Simulation summary

AlNb3Zr2GeSi2 (Pnma); r²SCAN; volume per atom: 17.3 Å^3/atom
NbBiRb2O6 (P4mm); r²SCAN; volume per atom: 14.3 Å^3/atom
V4MgCa7O12 (P3m1); HSE06; volume per atom: 11.9 Å^3/atom
Tl2Ho5InAs8O32 (Pmm2); r2SCAN+rVV10; volume per atom: 12.7 Å^3/atom
HfLi2Br6 (P-31m); HSE06+D3; volume per atom: 24.6 Å^3/atom
YLaO3 (C2); HSE06; volume per atom: 16.5 Å^3/atom
PdCuO2 (Pmna); r²SCAN; volume per atom: 11.6 Å^3/atom
GeSi7 (I-42m); HSE06+D3; volume per atom: 19.8 Å^3/atom
beta-HfSrS3; r2SCAN+rVV10; volume per atom: 23.0 Å^3/atom
IrTa4C3 (P6_3/mmc); r²SCAN; volume per atom: 12.5 Å^3/atom
MoPb12KS14 (P1); r2SCAN+rVV10; volume per atom: 25.8 Å^3/atom
V2Mg6O9 (R-3); r²SCAN; volume per atom: 9.7 Å^3/atom